tetragonal Ru₂CoAl₃ (P4/nmm), Ru_Al⁰ (8-fold site), 24-atom cell, μi = μi(pure element) | PBEsol | E_form: 2.17 eV
hexagonal Zr₅CuSb₃ (P6₃/mcm), Fe_Cu, substituted fraction x = 1/4 | r2SCAN | ΔE_sub: 1.19 eV
tetragonal Cd₂HgSTe₂ (I-4m2), I_S, substituted fraction x = 1/5 | r2SCAN | calculated largest spacing between adjacent energy levels near the Fermi level: 0.412 eV | calculated energy separation between the highest filled and lowest empty states: 0.000 eV
tetragonal Sc₂₅Cd₂N₂₇ (I4/mmm), intermediate pair configuration | PBEsol | mean density of states in a window of roughly ±0.4 eV centred on EF: 0.177 states/eV per atom | energy of the pair relative to the two isolated defects: 0.105 eV